Simulation summary

crystal  symmetry  case  theory  remark  calculated bandgap [eV]  measured
Cd3Zn2Te4Se  Cm  at 3 GPa  SG4  -  0.75  -
As3TeS2  P-3m1  -  HSE06+D3(BJ)  -  0.66  -
K2CaTiSe4  P1  -  HSE06  -  1.85  -
ZnMn2TiO6  R3  (0001)-plane biaxial strain: -0.75%  HSE06  -  2.65  -
SrYZn2Ga2  P-3m1  -  rSCAN  -  0.00  -
CrAs2Se6  R3  (0001) biaxial strain, ε∥ = +2.4%, ε⊥ = 0  HSE06  -  0.00  -
Pb2Zn4SSe5  Cm  -  PBEsol  -  1.08  -
MoS3  P6_3  -  rSCAN  -  0.58  -
rock-salt HgSe  Fm-3m  -  LDA+SOC  -  0.00  HgSe (F-43m): band gap 0.0 eV (zero-gap material)
La3RuSn  Pm-3m  at 4 GPa  vdW-DF-cx  -  0.00  -
HfTiTa2Si4  Pmmm  cell parameters taken from HfTiV2Si4  optB88-vdW  -  0.00  -
SrCa2Te3  C2/m  Immm ordering  HSE06  -  2.37  -
Ir8Li3CuGe4  I4/mmm  -  optB88-vdW  -  0.00  -
Sr2FeNbO6  C2/m  -  MS-PBEl  not the ground state  0.00  Sr2FeNbO6 (cubic double perovskite, Fm-3m): band gap 2.06 eV
CaAuBi  P6_3mc  (0001)-plane biaxial strain: +1.5%  HSE06  -  0.00  -
C6H3F3  C2/c  -  mBEEF  -  4.82  -
HfZrV6Ge4  Amm2  +2.4% biaxial strain in the (001) plane, other dimensions held  HSE06  -  0.00  -
HfTa2Fe3  P4/mmm  -  LDA  -  0.00  -
HfZr2Pt4As4  Pm  -  HSE06  -  0.00  -
wurtzite-stannite Cu2ZnSiS4  -  uniaxially strained by +1.5% along [001], zero transverse strain  HSE06  -  2.64  unstrained Cu2ZnSiS4 (orthorhombic, wurtzite-derived, Pmn21): band gap 3.04 eV
SnH2Br2  C2/c  -  evGW0@r2SCAN  -  6.07  -
Zr3Sn3Ta2N2  Fmmm  -  PBEsol  -  0.00  -
AgCN  R3m  (11-20) biaxial strain, ε∥ = +1%, ε⊥ = 0  r2SCAN+D3(BJ)  doubtful: it relaxed to a cell whose proportions differ from the given one's by over 8%  3.22  -
Cu2ZnSiS3Te  Cc  -  HSE06  -  1.09  -